Calculated properties

We ran ωB97M-V//ωB97X-D3(BJ) on the gas-phase dissociative ionization e⁻ + MoO(NMe2) → Mo(NMe2)⁺ + O + 2 e⁻ (remark: not checked against measurements) and found that its thermochemical threshold at 0 K is 12.69 eV.